First-principles data

## Cs₁₂C₂Te₅ (space group P6̄2m)
HSE06 results
calculated smallest direct gap: 2.45 eV

## BaY₂S₄ (space group Cmcm)
r²SCAN results
calculated smallest direct gap: 1.94 eV

## Bi₂TeO₆ (space group Cmce)
HSE06 results
calculated smallest direct gap: 2.86 eV

## Cu₂Ni₅O₈ (space group I4/m)
r2SCAN+U results
calculated smallest direct gap: 1.22 eV

## KTlBiF₆ (space group P2₁/c)
HSE06 results
calculated smallest direct gap: 2.63 eV
calculated band gap with SOC: 2.65 eV

## CsTlGe₂Te₃ (space group P2₁3)
HSE06 results
calculated smallest direct gap: 1.79 eV
calculated band gap with SOC: 1.40 eV

## LiBe₃ZnAs₃ (space group R3m), spin-paired calculation
r²SCAN results
calculated smallest direct gap: 1.45 eV

## HgCdZn₂Te₄ (space group I4̄2m)
HSE06 results
calculated smallest direct gap: 1.40 eV
calculated band gap with SOC: 1.10 eV

## BaCrO₃ (space group P4/mbm)
HSE06 results
calculated smallest direct gap: 2.00 eV

## NiAu₄S₃ (space group P2)
r2SCAN+rVV10 results
calculated smallest direct gap: 0.50 eV

## Ge₂MoO₆ (space group I4₁md)
r2SCAN+U results
calculated smallest direct gap: 1.28 eV

## Ag3VO4 (space group R3m)
r²SCAN results
calculated smallest direct gap: 1.72 eV

## monoclinic strontium carbide
r2SCANh results
calculated smallest direct gap: 3.61 eV
density: 3.21 g/cm³
energy relative to competing phases: -6 meV/atom
experiment: SrC2 (I4/mmm): density = 3.26 g/cm³ (X-ray density)

## CuMn4SbTe3 (space group Cm)
HSE06 results
calculated smallest direct gap: 1.44 eV
calculated band gap with SOC: 1.33 eV

## TiGe₂N₄ (space group Pnma)
r²SCAN results
calculated smallest direct gap: 2.13 eV

## CsMnP (space group P4/nmm)
HSE06 results
calculated smallest direct gap: 1.55 eV

## potassium ferrite (KFeO₂) (space group R3)
r²SCAN results
calculated smallest direct gap: 2.27 eV

## CoPd₃Se₄ (space group P4₂/m)
r²SCAN results
calculated smallest direct gap: 0.32 eV
calculated band gap with SOC: 0.09 eV

## Bi₄PoTe₄Se (space group R3m)
rev-vdW-DF2 results
calculated smallest direct gap: 0.21 eV

## Na₄MgWO₆ (space group Fdd2)
HSE06 results
calculated smallest direct gap: 5.06 eV
calculated band gap with SOC: 4.89 eV

## Au2SnO4 (space group C2)
r2SCAN+rVV10 results
calculated smallest direct gap: 0.10 eV

## MgScZrN₃ (space group Imm2)
HSE06 results
calculated smallest direct gap: 2.11 eV
calculated band gap with SOC: 1.41 eV

## NbPO5 (space group C2/c)
r²SCAN results
calculated smallest direct gap: 3.51 eV

## CsNa2LaBi2 (space group Pmmn)
r²SCAN results
calculated smallest direct gap: 1.22 eV

## Cs₈VAs₁₄O₃F (space group P1)
HSE06 results
calculated smallest direct gap: 2.12 eV
calculated band gap with SOC: 2.07 eV

## LiAg₂F₆ (space group Pc)
HSEsol results
calculated smallest direct gap: 2.18 eV
density: 4.90 g/cm³
energy relative to competing phases: 73 meV/atom

## Sr₂AlS₃ (space group C2/m)
r²SCAN results
calculated smallest direct gap: 1.86 eV

## Rh₂GeS₅ (space group P1̄)
r²SCAN results
calculated smallest direct gap: 0.64 eV

## CsNdCdTe₃ (space group Cmcm)
HSE06 results
remark: 4f levels left out
calculated smallest direct gap: 2.22 eV
calculated band gap with SOC: 1.90 eV

## Y₂Zr₂O₂N₂I₃F (space group P3̄m1)
HSE06 results
calculated smallest direct gap: 2.74 eV
calculated band gap with SOC: 1.23 eV

## marcasite lithium superoxide (space group Pnnm)
HSE06 results
calculated smallest direct gap: 2.41 eV
density: 2.29 g/cm³
energy relative to competing phases: 64 meV/atom

## indium phosphide (InP)
HSE06 results
calculated smallest direct gap: 1.42 eV
experiment: band gap = 1.35 eV (300 K)